Task: estimate the PBEsol result for Rh<sub>2</sub>Pd<sub>2</sub>Be<sub>3</sub>Al (space group P4/mmm, tetragonal).
Answer: formation energy -0.77 eV/atom